Computed values

- Mo4Se5S3 (Cm), +0.5% uniaxial strain along [010]: rev-vdW-DF2 (remark: doubtful) electron band mass 0.65 mₑ
- ScCu2GaO4 (P-3m1), at 3 GPa: r2SCAN meta-GGA electron band mass 0.50 mₑ
- RbAlSiO4 (P63): DFT (PBE) electron band mass 0.46 mₑ
- Cs1 F2 Rb1 (P4/mmm): DFT (PBE) electron band mass 0.46 mₑ
- Mg5 O6 Zn1 (C2/m), ε_[100] = -1.2%, uniaxial: DFT (PBEsol) electron band mass 0.33 mₑ
- CdZn3S3Se (Cm), +0.8% biaxial strain in the (001) plane: DFT (PBE) electron band mass 0.14 mₑ
- Ga2 In1 N3 (Cm), (001) biaxial strain, ε∥ = +3%, ε⊥ = 0: DFT (PBEsol) electron band mass 0.07 mₑ
- cubic perovskite PbSnO3, ε_[001] = +2%, uniaxial: DFT (PBE) electron band mass 0.24 mₑ
- InAl2Sb3 (P3m1): DFT (PBE) electron band mass 0.05 mₑ
- O2 Sn1 Zn1 (P4mm): revPBE+D3 (remark: doubtful) electron band mass 0.32 mₑ
- YScAlN3 (P3m1), +1.6% uniaxial strain along [1-100]: DFT-LDA (remark: doubtful) electron band mass 0.28 mₑ
- PbZrO3 (Amm2), +1.6% biaxial strain in the (001) plane, other dimensions held: DFT (PBEsol) electron band mass 0.35 mₑ
- Al2 Ga1 P3 (I-4m2), with the lattice vectors of GaAl2As3: DFT (PBEsol) electron band mass 0.14 mₑ
- Br1 I1 Na6 O2 (P4/mmm): PBE+D3(BJ) electron band mass 0.29 mₑ
- rutile GeO2 (P42/mnm), (001) in-plane biaxial strain of -2%: DFT (PBE) electron band mass 0.21 mₑ
- Mg1 Te2 Zn1 (P-4m2), (110) biaxial strain, ε∥ = +2.4%, ε⊥ = 0: DFT (PBE) electron band mass 0.12 mₑ
- K2CaC2O6 (R-3m): PBEsol+D3 electron band mass 1.28 mₑ
- Ge1 Si11 (Cm), (001) in-plane biaxial strain of +1.2%: DFT (PBE) electron band mass 0.28 mₑ
- Cl1 Cs1 I2 Pb1 (Pmmm): DFT (PBEsol) electron band mass 0.77 mₑ
- B-Nb2O5 (C2/c), -1.5% axial strain along [100] at fixed cross-section: DFT (PBE) electron band mass 1.21 mₑ; vs experiment: unstrained Nb2O5 (phase not stated): electron mass 3 m_e (density-of-states)
- Se1 Te1 W1 (P-6m2), (0001) in-plane biaxial strain of +0.75%: r2SCAN+D3(BJ) electron band mass 0.43 mₑ
- Ge1 O8 Si1 Sn2 (Pmmm), (001) in-plane biaxial strain of +1%: DFT (PBEsol) electron band mass 0.21 mₑ
- Mg1 O2 Zn1 (R-3m), shear strain of +1.2% between the [11-20] and [1-100] directions: DFT (PBE) electron band mass 0.27 mₑ
- Al1 Ga3 In4 N8 (P-4): DFT-LDA electron band mass 0.09 mₑ